We ran HSE06 on Tl5Cd8Te5F11 (space group No. 115) (carriers: holes) and found that its minimum effective mass of holes over all directions at the HSE06 level is 0.69 m₀, its assured valence-band density of states effective mass at the HSE06 level is 1.42 m₀, its hole Fermi surface complexity factor (HSE06) is 3.7, its assured hole Fermi surface complexity factor (HSE06) is 0.5 and its minimum same-k energy spacing between the topmost valence band and the next near the valence band maximum in HSE06 is 0.05 eV.